Calculated properties

With DFT-r2SCAN, we obtain for ordered In0.6Al0.4P0.8Sb0.2 (No. 160) (lattice fixed to that of In3Al2As4Sb) a lowest zone-center optical phonon frequency (negative if imaginary) of 35.47 cm-1. Calculations on Pd3Zn2Al (Cmmm) (on the lattice of Cu3Zn2Al) with DFT-HSE06 yield a lowest zone-center optical phonon frequency (negative if imaginary) of 41.79 cm-1.